First-principles data

Na1 O4 Sn1 V1 (Cmcm) / r2SCAN+rVV10 / formation energy: -2.15 eV/atom
B4 Sb1 Ti3 (P-6m2) / DFT-r2SCAN / formation energy: -0.88 eV/atom
Ge2SbP3 (Pnma) / r2SCANh / formation energy: -0.02 eV/atom
Cs1 Hg1 Sc1 Se3 (Cmcm) / DFT-r2SCAN / formation energy: -1.31 eV/atom
β-erbium dihydride / DFT-r2SCAN / formation energy: -0.80 eV/atom [experiment: formation enthalpy -53.5 kcal/mol (from dissociation pressures)]
1T-Sc2CCl2 (P-3m1) / r2SCAN+D4 / formation energy: -1.87 eV/atom
Ga1 Hg2 Mg3 (Pmma) / DFT-r2SCAN / formation energy: -0.18 eV/atom
GeS (germanium monosulfide) (C2/m) / r2SCAN+D4 / formation energy: -0.27 eV/atom [experiment: GeS (Pnma): formation enthalpy -69 kJ/mol (298 K)]
Ge2 O5 Rb2 (Cc) / r2SCAN+rVV10 / formation energy: -1.94 eV/atom
Cu1 Rb2 S4 V1 (Fddd) / r2SCAN+rVV10 / formation energy: -1.20 eV/atom
As1 Ca1 Rh1 (Pnma) / DFT-r2SCAN / formation energy: -0.98 eV/atom
Cr1 F1 Li2 O2 (P-3m1) / r2SCAN+U / formation energy: -2.66 eV/atom